Calculated properties

| Compound | Space group | System | Theory | Remark | Result |
|---|---|---|---|---|---|
| regular Sn-Al bond with added 2 H near the interface of amorphous Al2O3 on SnO(001) | - | 0.7 angstroms inside the SnO from interface 1 | HISS | one site in one model; one charge is only metastable; the passivant doesn't stay bonded at the defect; the defect moves or rebonds away from this site; the same calculation in HSE06 missed its lab check | thermodynamic charge-state transition energy (+2/0) from the valence band top of SnO 1.21 eV |
| MgO | Fm-3m | S migration by the vacancy mechanism, path: the lowest for long-range travel, on O's site, paired with a vacancy of O, charge 0 | r2SCAN meta-GGA | a rival form or path lies close; not checked against measurements | minimum eigenvalue of ΔPij = Pij(saddle) − ⟨Pij(ground state)⟩, averaged over orientations, P being the elastic dipole tensor (positive for expansion) 0.1 eV; ΔP2 (ΔP1 ≤ ΔP2 ≤ ΔP3), principal values of the saddle-point elastic dipole minus the orientation-averaged ground-state dipole, positive = expansive 3.5 eV; largest eigenvalue of ΔPij = Pij(saddle) − ⟨Pij(ground state)⟩ averaged over orientations (positive for lattice expansion) 22.3 eV |
| bare cubic TaN(100), distorted | - | surface N atom (bonded to 4 Ta, and to Zr of the adsorbate; 0.2 Å above the adsorbate-free surface's top heavy atom) beside intact adsorbed Zr(NEtMe)4, coverage 0.65 per nm² | r2SCAN on r2SCAN+rVV10 geometries | the thin slab distorts; the surface is metastable, as it has a lower form | net Bader charge of the nitrogen atom in the ground state -1.68 e; N Bader charge (core-hole state, incl. hole charge) -1.42 e |
| amorphous indium zinc oxide with an atomic In:Zn ratio of 2:1 | - | O atom (neighbours In at 2.03 Å (which has 4 O), In at 2.05 Å (4 O), In at 2.17 Å (6 O); 2.59 Å from the defect) at an O vacancy (charge +2; the missing O was bonded to 4 In; nearest metals In at 2.4 Å, In at 2.5 Å, In at 2.5 Å, In at 2.7 Å and Zn at 3.5 Å), broadening of 1 eV, energy axis shifted so the ZnO peak matches experiment | r2SCAN with a full core hole | not checked against measurements; a learned potential made the glass | X-ray absorption cross-section σ at O K-edge peak 1 of 3 0.90 Mb; O K-edge absorption cross section at the 2nd of 3 peaks 0.54 Mb; O K-edge XANES peak cross-section (peak 3 of 3) 0.40 Mb |
| the reaction RuCp2* → Ru(Cp)* + (Cp)* on Ru(10-15) precovered with 11.8 H per nm² | - | 1.69 nm² cell | RPBE//rev-vdW-DF2 | an adsorbate's ring lies on the surface, and has nearly left its metal; the reactant is unbound in this method, so this means little | energy barrier for the surface reaction from the adsorbed initial state 0.06 eV |
| RuCp2 adsorbed on bare anatase TiO2(001) | - | coverage 0.78 per nm², intact | r2SCAN+rVV10 | not checked against measurements; the real surface's reconstruction is left out; the surface is metastable, as it has a lower form; a bond of the surface opens | adsorption energy (negative if bound) -0.80 eV |
| α-cristobalite SiO2(101) with 4.9 single silanols per nm² | - | reaction O-H* + CoCl2(tmeda) → O-CoCl(tmeda)* + HCl (first ligand exchange; tmeda = tetramethylethylenediamine), 1.63 nm² cell | transition-state theory on rev-vdW-DF2//r2SCAN+rVV10 | r2SCAN+rVV10 missed its lab check on barriers; the saddle may be that of another motion | log10(k/s⁻¹) from the adsorbed state at 100 °C -0.4; log10(k/s⁻¹) from the adsorbed state at 200 °C 2.3; log10(k/s⁻¹) from the adsorbed state at 300 °C 4.1; log10(k/s⁻¹) from the adsorbed state at 400 °C 5.3 |
| SiH3Cl on nickel-terminated δ-Ni2Si(100) (axes b < a < c) with a pre-existing CH2CHCH2 coverage of 2.9 per nm² | - | surface cell area 1.05 nm² | rev-vdW-DF2 | this method missed its lab check on clean surfaces; the layer rearranges into a higher form than its reference, and a lower one may exist | adsorption energy E_ads (negative = bound) -1.11 eV |
| gaseous Ir(CO)(PMe3) | - | name: carbonyl(trimethylphosphine)iridium | CCSD(T)//ωB97X-D3(BJ) | not checked against measurements; includes a large, rough spin-orbit shift | adiabatic ionization potential 6.71 eV; vertical electron affinity EA_v 0.66 eV; EA_ad 1.07 eV |
| monoclinic Ga2O3 | - | complex formed by a Cl-for-O substitution and a Li-for-Ga substitution (Cl_O–Li_Ga), charge +1, spin 1, on the Ga site with 4 O at a mean 1.84 Å and the O site with 3 Ga at a mean 1.91 Å, about Cs symmetry, nucleus: Ga with 4 O at 1.83 to 1.86 Å, 3.19 Å from the atom with the most spin, mean of 2 alike | r2SCAN on HSE06 geometries | - | ⁶⁹Ga quadrupolar coupling constant CQ 17.8 MHz; Voronoi spin population of the atom -0.003 electrons |
| H-covered Si(110) with one adatom bound to each topmost Si | - | etch step F(g) → F (on the site's neighbour Si), with the surface's Si-Si (the named bond) parted (the first reaction of F• near the Si-Si chain bond of (*Si)(*SiH)SiF2; once the site has reacted with 1 HF), 1.25 nm² surface cell | HSE06-D3(BJ)//r2SCAN+rVV10 | not checked against measurements | relative energy of the product (separated reactants = 0) -3.03 eV |
| a-InGaZnO (In:Ga:Zn = 3:1:1) | - | O atom (bonded to 2 In and 1 Zn; 1.97 Å from the defect) at interstitial H (charge +1; as a hydroxyl; nearest metals Ga at 2.4 Å, In at 2.6 Å, In at 2.7 Å, Zn at 2.8 Å and In at 3.0 Å) | r2SCAN meta-GGA | such values missed their lab check; a learned potential made the glass; the sign means little, as η is near 1 | ¹⁷O quadrupolar coupling constant C_Q 4.18 MHz; η (EFG) 0.96 |